First-principles data

[revPBE] Ga6P3SbAs2 (C2) (remark: doubtful: it includes the strain energy of another functional's geometry): alloy formation enthalpy from the P-4m2 parent compounds Ga2PSb and Ga2PAs = 3.934 meV per atom